Computed values

Within PBEsol, IrAuSn4 (space group P4/mmm) (remark: without LO-TO splitting) is found to have a maximum zone-center phonon frequency (no LO-TO splitting) of 174 cm^-1.